Computed values

Task: estimate the r2SCAN+rVV10 with HSE06 band edges result for cubic sodium chloride (100) with a 1:2 ordered perovskite barium magnesium niobate (01-11) overlayer.
Answer: barrier height for holes going from Ba3MgNb2O9 to NaCl -0.181 eV and barrier height for electrons going from NaCl to Ba3MgNb2O9 -2.61 eV

Task: estimate the r2SCAN+rVV10 result for Fm-3m Xe(111) on P21/c As2S3(010).
Answer: interface separation energy 0.155 J m-2, shortest nearest-neighbor distance across the interface 3.75 Å and interface dipole potential -0.0915 eV

Task: estimate the r2SCAN+rVV10 result for a tetragonal palladium sulfide (110)/cubic silicon(110) stack.
Answer: interface separation energy 2.01 J m-2, shortest nearest-neighbor distance across the interface 2.15 Å and interface dipole potential 0.732 eV

Q: What does r2SCAN+rVV10 give for SnS2 on HfS2?
A: The interlayer binding energy is 13.0 meV/Å^2, the interlayer distance is 3.36 Å and the interface dipole energy is -0.0384 eV.